compound  case  method  remark  result
SiO2 on Si0.5Ge0.5(001) pseudomorphic to Si  Si dangling bond (backed by two Si and one Ge, a model of the Pb1 centre) near the interface, 1.0 Å into the Si0.5Ge0.5 from interface 1, total charge 0, reaction: Si• + H2O → Si-OH + H  LC-ωPBE  one path at one site in one model; the bonds that change differ from those named; the released atom ends up bonded, not free; an end point may not be fully relaxed; not checked against measurements  forward energy barrier 1.83 eV
an As dangling bond (backed by one Al, one Ga and one In) near the interface of Al2O3 on As-terminated In0.5Ga0.5As(001)  1.1 Å into the In0.5Ga0.5As from interface 1, the upper As-terminated (001) face of In0.5Ga0.5As against Al2O3, total charge 0, reaction: among the atoms of As• + NH3, a step that breaks As-As and N-H and forms As-H and As-N  RPBE  one path at one site in one model; a more direct path may be much lower; not checked against measurements  forward energy barrier 1.04 eV; activation energy for the reverse reaction, E_a,r 0.31 eV
an O vacancy near the interface of GeO2 on Ge(001)  1.9 Å into the amorphous GeO2 from interface 1, total charge +1, reaction: Ge-H-Ge → Ge-Ge + H on a nearby anion  HSE  one path at one site in one model; not checked against measurements  forward energy barrier 1.59 eV
a Si dangling bond (backed by two Si and one O) near the interface of HfSiO4 on Si(001)  0.7 Å into the Si from interface 1, the upper (001) face of Si against HfSiO4, total charge 0, reaction: among the atoms of Si• + HCl, a step that breaks O-Hf and O-H and forms Si-H and Si-Cl  LC-ωPBE  one path at one site in one model; a more direct path may be much lower; the start was held apart, and is no minimum; not checked against measurements  forward energy barrier 0.70 eV